Computed values

reaction Rh(cod)(Cp)* → Rh(cyclo[CH2CH2CHCHCH2CHCHCH])(Cp)* + H* on Rh(211), cod: 1,5-cyclooctadiene / harmonic transition-state theory on RPBE//rev-vdW-DF2 / log10 of the backward rate constant in s⁻¹ (300 °C, per site at unit coverages): -3.9 / log10 of the reaction probability per collision from the gas (300 °C): -10.5
surface reaction cyclo[CH(O)CH2CHCHCHCH](ads) → cyclo[CCH2CH(O)CHCHCH](ads) + H(ads) on Mo(110) / RPBE//rev-vdW-DF2 (remark: not checked against measurements) / reaction energy (each species adsorbed separately): -0.35 eV
NiCl2(10-14), ligand transfer Cl* + Al(CH3)3 → CH3* + AlCl(CH3)2, which hands CH3 to a top Ni atom (originally bonded to 5 Cl), 1.44 nm² cell / rev-vdW-DF2//r2SCAN+rVV10 (remark: not checked against measurements; its electronic state is in doubt; the product has a lower form) / reaction energy (from the separated reactants to the separated products): 0.11 eV
model Ru native oxide: disordered RuO2 overlayer on Ru(0001), 3.8 OH per nm², H2 adsorbed, 1.57 nm² supercell / r2SCAN+rVV10 (remark: not checked against measurements; one patch of a glass that a learned potential made) / molecular adsorption energy (negative if bound): -0.27 eV
OSG (SiCOH) with one methyl group per Si atom (modeled as Si22C22O33H66), reaction Si-CH3 + HCl → Si-Cl + CH4 of one molecule with one Si-CH3 bond, product of attack on Si bonded to 2 O and 2 C, at one 1.85 Å bond chosen for a low-energy TS, the leaving C linked to 3 H and 1 Si with angles of 111°, 111° and 113° to that bond / r2SCAN+rVV10 (remark: the glass is a bond-switching model) / Bader charge of the attacked Si: 3.07 e / Bader charge of the molecule's Cl: -0.77 e
gas-phase dissociative electron attachment e⁻ + SnMe3(tBu) → SnMe3⁻ + tBu / r2SCAN-D4//ωB97X-D3(BJ) (remark: not checked against measurements) / thermochemical threshold energy at 0 K: 0.71 eV
gaseous TaI4, name: tantalum tetraiodide / ωB97M-V//ωB97X-D3(BJ) (remark: not checked against measurements; unsure, as CCSD(T) disagrees) / vertical ionization energy: 6.94 eV
isolated neutral Ga–Ta diatomic system, lowest-energy state found, ratio of the interatomic potential to the unscreened nuclear repulsion / scalar-relativistic r2SCAN (remark: not checked against measurements) / screening function (0.35 Å apart): 0.0850 / screening function (0.4 Å apart): 0.0655 / screening function (0.45 Å apart): 0.0516 / screening function (0.5 Å apart): 0.0412 / screening function (0.6 Å apart): 0.0263 / screening function (0.7 Å apart): 0.0167
aqueous cleavage of the Ge-H bond of GeH(GeH3)2-H (a cluster model of germanium) by acid hydrolysis with H3O⁺, extra explicit H2O: 3, etchant: 1 mol/L, pathway: direct, no adduct / PBE0-D3(BJ)/SMD//B3LYP-D4 (remark: this method missed its lab check; the change with temperature is unreliable; ωB97M-V's barriers for Ge and SiGe are far above those from measured etch rates) / log10 of the Eyring rate per bond in s⁻¹ (80 °C, 1 mol/L of etchant): -8.8 / log10 of the Eyring rate per bond in s⁻¹ (160 °C, 1 mol/L of etchant): -6.4
monoclinic HfO2 (P21/c), O-site P, O site type: 3 × Hf at mean 2.08 Å, spin polarization 0 μB at q = +3 and 1 μB at q = +2, metastable minimum used for q = +3 / DD-r2SCAN (remark: it has rearranged away from the named sites; one charge is never the lowest (negative U); one vibration describes it poorly; such barriers missed their lab check, and real ones can be far lower) / classical capture barrier from the configuration-coordinate curves (electron capture at charge +3): 1.72 eV / Marcus capture barrier (electron capture at charge +3): 0.20 eV
La-doped t-ZrO2 (P42/nmc) with 6.25% cation substitution, 1.56% charge-compensating and 1.56% uncompensated O vacancies per O site, zero stress, one Zr30La2O62 special quasirandom structure (SQS) / r2SCAN+rVV10 (remark: not checked against measurements) / mean optical permittivity: 5.24
w-Al0.67Sc0.33N:Ga with Ga at 8.33% of cation sites, (0001)-oriented film at +1% biaxial strain, single Al28Sc16Ga4N48 special quasirandom structure / DFT (PBEsol) (remark: not checked against measurements) / lattice constant a: 3.304 Å / lattice constant c: 4.933 Å
gas-phase reaction TeH(SH) → Te + H2S / r2SCAN-D4//PBE0-D3(BJ) (remark: not checked against measurements; spin-orbit coupling is treated only roughly) / reaction enthalpy at 298 K: 112.6 kJ/mol
non-crystalline TiO2 with 4.1 surface OH groups per square nanometer, reaction Ru(tmm)(CO)3 → Ru(tmm)(CO)2* + CO (Ru(tmm)(CO)3 = tricarbonyl(trimethylenemethane)ruthenium) at a full inhibitor layer of acetic acid (bound by AcOH + OH* → C2H3O2* + H2O; 4.1 per nm²), less one molecule per cell,, 1.46 nm² supercell / optB88-vdW//r2SCAN+rVV10 (remark: not checked against measurements; from a constrained structure, not a true saddle; one patch of a glass that a learned potential made) / transition-state energy (relative to the separated reactants): 0.75 eV / activation barrier (from the adsorbed state): 1.72 eV / shift of the transition-state energy by the inhibitor (inhibited less uninhibited surface, each at its best site): 0.02 eV
amorphous In-Zn oxide (In:Zn = 5:1), In atom (bonded to 5 O; 3.48 Å from the defect) at interstitial H (charge +1; as a hydroxyl; nearest metals In at 2.6 Å, In at 2.7 Å, In at 2.7 Å, In at 2.8 Å and In at 3.0 Å) / DFT (r2SCAN) (remark: such values missed their lab check, which had only other elements; a learned potential made the glass) / quadrupole coupling C_Q of ¹¹⁵In: 135 MHz / field-gradient asymmetry η: 0.88
hexacoordinate site on the (01-12) face of GaF3, reaction Ga* + 3 F* + 3 SiCl4(g) → Ga vacancy + GaCl3(g) + 3 SiFCl3(g) at a top Ga atom (originally bonded to 6 F), 2.01 nm² surface cell / r2SCAN+rVV10 (remark: this method missed its lab check on which materials etch) / overall reaction energy per atom removed: 1.89 eV